First-principles data

Q: What does HSE06 ΔSCF on r²SCAN geometries give for a Ga atom (neighbours O at 1.91, 1.92, 2.01 and 2.03 Å; H at 1.61 Å; nearest metal Ga at 2.93 Å; 1.61 Å from the defect) at an O vacancy holding two H (charge +2; as one H on metal and a hydroxyl; the missing O was bonded to 3 Ga; nearest metals Ga at 1.6 Å, Ga at 2.1 Å, Ga at 2.7 Å, Ga at 2.9 Å and In at 3.4 Å) in melt-quenched amorphous InGaZnO4 (quench rate 3 K/ps) (remark: not checked against measurements; a learned potential made the glass; includes a lasting rearrangement of the glass; without the cell's charged background, about 0.2 eV higher per unit of positive charge)?
A: The core-level Ga 2p binding-energy shift (relative to its element's mean in the defect-free film) is 0.11 eV.